Calculated properties

| formula | functional | remark | ΔE of reaction with adsorbates at infinite separation [eV] |
|---|---|---|---|
| SiHF₂* → SiF₂* + H* on Mo(110) | rev-vdW-DF2 | not checked against measurements | -0.11 |